Computed values

Task: estimate the r²SCAN result for rhodium (space group P6_3/mmc) (biaxial ε_∥ = +1%, (0001) plane).
Answer: strain normal to the (0001) plane -0.653 %

Q: What does r²SCAN give for Hf2Mn3Ga (space group R-3m) (biaxial ε_∥ = +1%, (0001) plane)?
A: The strain normal to the (0001) plane is -0.757 %.